Simulation summary

At the ωB97X-D3(BJ) level, the bimolecular oxidative-addition reaction between IrCl3(g) and Si2H6(g) producing Ir(SiH3)2Cl3(g) (remark: a species has a lower, rearranged form) shows a Si-Si distance (broken bond, in the product) of 2.97 Å, a Si-Si Mayer bond order (broken bond, in the product) of 0.15, a Ir-Si distance (shorter new bond in the product) of 2.35 Å, a Ir-Si Mayer bond order (shorter new bond in the product) of 0.89, a Ir-Si distance (longer new bond in the product) of 2.41 Å and a Ir-Si Mayer bond order (longer new bond in the product) of 0.77. At the HSE06 on r2SCAN geometries level, wurtzite CdS (P6₃mc) containing 1.2×10²¹ cm⁻³ of Cl on the S site (6.25% substitution) (periodic array of neutral dopants, at the undoped r2SCAN+rVV10 lattice, no spin-orbit coupling) (remark: this method missed its lab check) shows a calculated change in the band gap on doping (between the host-like band edges) of -0.203 eV. According to r2SCAN with semicore states, an In atom (bonded to 6 O at 2.02 to 2.49 Å) in non-crystalline In2O3 (defect-free, quenched sample 6) (remark: such values missed their lab check, which had only other elements; a learned potential made the glass) has a quadrupole coupling C_Q of ¹¹⁵In of -326 MHz. According to r2SCAN on HSE06 geometries, vanadium at the Si position in β-Si3N4 (charge -1, spin 1, about Cs symmetry, nucleus: N with 2 Si at 1.69 Å and 1 V at 1.94 Å, 1.94 Å from the atom with the most spin) (remark: in a test radical the isotropic part was over 25% off the all-electron value) has an isotropic ¹⁴N hyperfine coupling a of -3.31 MHz and an axial ¹⁴N hyperfine coupling b (A∥ = a + 2b) of 0.08 MHz. According to r2SCAN, a Ga atom (bonded to 4 O; 3.93 Å from the defect) at interstitial H (charge -1; as H on metal; nearest metals Ga at 1.5 Å, Zn at 2.2 Å, Ga at 2.7 Å, Ga at 3.2 Å and Zn at 3.7 Å) in non-crystalline Ga-Zn oxide of metal composition Ga:Zn = 2:1 (remark: such values missed their lab check; a learned potential made the glass; usually not the lowest form at this charge) has a quadrupole coupling C_Q of ⁷¹Ga of 16.8 MHz and a field-gradient asymmetry η of 0.66. At the RPBE//rev-vdW-DF2 level, SiH2I2 adsorbed on Ni/Si-terminated NiSi(111) precovered with 8.6 CO per nm² (1.16 nm² cell) (remark: the same calculation in rev-vdW-DF2 missed its lab check on clean surfaces; the surface itself rearranges; it may split as it lands; an adsorbed state may be short-lived; the clean surface was searched harder than the layer; it binds differently on the clean surface) shows a change in adsorption energy from the clean surface (positive if weaker) of 0.14 eV. According to PBEsol (partly with r2SCAN force constants) + T-matrix and Boltzmann transport, Pb at the Ga position in monoclinic Ga2O3 (octahedral Ga site, charge +1, no free-carrier scattering, 1e20 defects/cm³) (remark: the same calculation in r2SCAN missed its lab check on dopants that give free carriers; the defect's scattering is probably a little low) has a mean phonon-defect scattering rate from the force-constant change alone (1.5 THz) of 0.88 ns⁻¹, a mean phonon-defect scattering rate from the force-constant change alone (2 THz) of 4.1 ns⁻¹, a mean phonon-defect scattering rate from the force-constant change alone (3 THz) of 36 ns⁻¹, a mean phonon-defect scattering rate from the force-constant change alone (4 THz) of 40 ns⁻¹ and a mean phonon-defect scattering rate from the force-constant change alone (6 THz) of 45 ns⁻¹. At the optB88-vdW//rev-vdW-DF2 level, the SiH2I2* → SiH2I* + I* step on Ni-terminated δ-Ni2Si(100), indexed with b < a < c, at an Si precoverage of 13.4 nm⁻² (1.05 nm² cell) (remark: the same calculation in rev-vdW-DF2 missed its lab check on clean surfaces' barriers; the surface itself rearranges; the saddle is mainly another motion than the bond's breaking; it binds differently on the clean surface) shows an energy of the transition state less that on the clean surface, both relative to the gas of 1.86 eV. At the harmonic transition-state theory on RPBE//rev-vdW-DF2 level, the ALD surface step H2* + F* → HF* + H* on Rh(111) with 11.9 nm⁻² of preadsorbed F (1.01 nm² cell) (remark: an adsorbed state may be short-lived) shows a log10 of the backward rate constant in s⁻¹ (300 °C, per site at unit coverages) of -4.1. According to RPBE, a regular C-C bond near the interface of SiO2 with the (0001) and (000-1) faces of 4H-SiC (model 4) (1.1 Å into the 4H-SiC from interface 1, the Si face, (0001), of 4H-SiC against SiO2, total charge 0, reaction: C-C + H2O → C-OH + H-C) (remark: one path at one site in one model; not checked against measurements) has an energy of the transition state relative to the neutral site alone and H2O in the gas of 4.04 eV and an energy of the final state relative to the neutral site alone and H2O in the gas of 2.17 eV. At the r2SCAN level, one extra Ir atom in hexagonal TiB2 in P6/mmm (having taken the site of one B, which it pushed off) shows a Bader charge of Ir of -1.61 e, a magnetic moment of Ir of 0 μB, a relaxation volume of 26.7 Å³, a shortest Ir-B distance of 1.97 Å and a shortest Ir-Ti distance of 2.49 Å. At the r2SCAN level, Co at the coincidence interface of Rh(111) with Ti(0001) (one solute atom per 1.00 nm², matched at 16:13 surface cells, rotated by 13.9°, Ti strained by 1.6% and 1.6%) (remark: this method missed its lab check; an idealized interface, with no sites tried inside the Ti; a lower structure may exist; the conductor would break within itself first) shows a Rice-Wang change in the work of separation per solute atom (negative if embrittling) (solute on the Ti fracture surface) of 0.17 eV and a change in the work of separation per area (solute on the Ti fracture surface) of 0.03 J/m². At the HSE06 level, interstitial C near the interface of HfO2/SiO2 on Si(001) (model 2) (0.1 Å into the amorphous SiO2 from interface 3, the second interface of SiO2 with HfO2, bonded to 2 O + 1 Si at charge +2, bonded to 1 Hf + 1 O + 1 Si at charge -1) (remark: one site in one model; a metastable level; includes a wider rearrangement of the stack; not converged with the cell's size; this method missed its lab check) shows a transition level above valence band of Si (+1/0) of 0.54 eV, a transition level below conduction band of Si (+1/0) of 0.58 eV, a transition level above valence band of amorphous HfO2 (+1/0) of 3.29 eV, a transition level below conduction band of amorphous HfO2 (+1/0) of 2.27 eV, a transition level above valence band of amorphous SiO2 (+1/0) of 4.13 eV and a transition level below conduction band of amorphous SiO2 (+1/0) of 3.34 eV. According to transition-state theory on HSE06-D3(BJ)//r2SCAN+rVV10, the reaction (O)2SiH(NMe2)* + H2O → (O)2SiH(OH)* + HNMe2 (co-reactant's ligand exchange; following O-H* + SiH(NMe2)3 → O-SiH(NMe2)2* + HNMe2 and then O-H* + O-SiH(NMe2)2* → (O)2SiH(NMe2)* + HNMe2; the grafted Si is bonded to two O of the surface) on OH-functionalized amorphous SiO2 (4.1 groups/nm²) (1.45 nm² cell) (remark: r2SCAN+rVV10 missed its lab check on barriers; one patch of a glass that a learned potential made) has a log10 of the rate constant of crossing the barrier in s⁻¹ (from the adsorbed state, 300 °C) of 6.0 and a log10 of the rate constant of crossing the barrier in s⁻¹ (from the adsorbed state, 400 °C) of 6.8. At the r2SCAN+rVV10 level, one Pt atom adsorbed on the Ag(111) slab with an applied equibiaxial tensile strain of 1.5% shows a distance to the nearest Ag atom (at its lowest site) of 2.60 Å, a height above the clean surface's outermost atom (at its lowest site) of 1.85 Å, a Bader charge (at its lowest site) of -0.44 e and a magnitude of its Hirshfeld spin moment (at its lowest site) of 0.00 μB. According to r2SCAN+rVV10//rev-vdW-DF2, an atom of chlorine bound to the aluminum-terminated (110) face of Al3Ta already covered with 8.6 carbon atoms per square nanometer (1.4 nm² cell) (remark: the same calculation in rev-vdW-DF2 missed its lab check on clean surfaces; the surface itself rearranges; the layer rearranges into a lower form than its reference; the layer has a lower arrangement that the search missed; may include a further rebuilding of the surface) has an adsorption energy (negative if bound) of -5.10 eV. According to HSE06 on r2SCAN+rVV10 geometries, tetragonal (P42/nmc) HfO2 co-doped with Y on 12.5% and Ti on 6.25% of the cation sites, with compensating vacancies on 3.12% of the O sites (stress-free, one quasi-random Hf26Y4Ti2O62 cell) (remark: not checked against measurements; the polar phase is strongly distorted; the tetragonal cell is distorted, and is tetragonal only on average) has a highest filled level relative to the polar Pca21 phase's (aligned at the anions) of -0.10 eV and a lowest empty level relative to the polar Pca21 phase's (aligned at the anions) of 0.25 eV. According to TASK on r2SCAN geometries, wurtzite CdSe (P6₃mc) in which 2.78% of the Se sites hold I, a dopant density of 4.9×10²⁰ cm⁻³ (periodic array of neutral dopants, at the undoped r2SCAN+rVV10 lattice, no spin-orbit coupling) (remark: not checked against measurements) has a dopant scattering potential for electrons (rms matrix element times cell volume, between states 0.45 Å⁻¹ apart and 0.98 eV from the band edge) of 26 eV Å³. At the HSE06 on r2SCAN geometries level, heavily aluminum-doped GaN (P63mc, 6.25% of the gallium replaced, 2.7×10²¹ dopant atoms/cm³) (periodic array of neutral dopants, at the undoped r2SCAN lattice, no spin-orbit coupling) (remark: not checked against measurements) shows a dopant scattering potential for electrons (rms matrix element times cell volume, between states 0.61 Å⁻¹ apart and 1.21 eV from the band edge) of 17 eV Å³. According to HSE06, Ge at the Zn position in cubic ZnTe (net spin 0 μB at charge +2 and 1 μB at charge +1) has a mass-weighted displacement ΔQ between the charge states (+2/+1) of 3.25 amu^½ Å and a largest displacement of an atom between the charge states (+2/+1) of 0.12 Å. At the ωB97M-V/SMD//B3LYP-D4 level, the aqueous oxidation of the In-P bond of In(OH)2(H2O)-PH2 (a cluster model of InP) by H2O2 (4 further explicit waters, etchant at 1 mol/L, multistep oxidation) (remark: this method missed its lab check; includes the metal's uptake of water; the metal may hold too few waters) shows a Gibbs energy of the reactant complex relative to the separated reactants (25 °C) of -15.3 kJ/mol, a Gibbs energy of the first intermediate relative to the separated reactants (with the bond whole and no new group other than water on the metal after the oxidant has split, 25 °C) of -332.6 kJ/mol, a Gibbs energy of the second transition state relative to the separated reactants (2 H transfers, 25 °C) of -301.5 kJ/mol, a Gibbs energy of the second intermediate relative to the separated reactants (with the bond whole and no new group other than water on the metal after the oxidant has split, 25 °C) of -303.8 kJ/mol, a Gibbs energy of the third transition state relative to the separated reactants (In-P breaks, 25 °C) of -300.7 kJ/mol and a Gibbs energy of the product complex relative to the separated reactants (25 °C) of -423.6 kJ/mol. At the B3LYP-D4/C-PCM level, Si-O bond breaking by F⁻(aq) in SiO2 modeled as a Si(OSiH3)F2-OSiH3 cluster (2 further explicit waters, etchant at 1 mol/L, associative path) (remark: this method missed its lab check) shows a Gibbs energy rise at 25 °C (between the two points that set ωB97M-V's barrier) of 62.4 kJ/mol. According to RPBE-D3//r2SCAN+rVV10, Si(OEt)4 adsorbed on GaN(0001), with OH on three in four of the top Ga atoms and H2O on the rest (coverage 0.95 per nm², intact) (remark: not checked against measurements; the slab has an unscreened polarization field; the surface is metastable, as it has a lower form) has an adsorption energy (negative if bound) of -0.90 eV. According to r2SCAN, As substituting for Si at an undissociated 60° dislocation in cubic Si in Fd-3m (Burgers vector 1/2⟨110⟩, line along ⟨110⟩, glide plane (111), core structure: glide set, with a 5/7 ring and its core atoms paired along the line, one defect per 15.4 Å of line) (remark: this method missed its lab check) has a binding energy to the dislocation (positive if they attract, Fermi level 0.21 eV above the valence band) of 0.29 eV and a binding energy to the dislocation (positive if they attract, Fermi level 0.34 eV above the valence band) of 0.28 eV.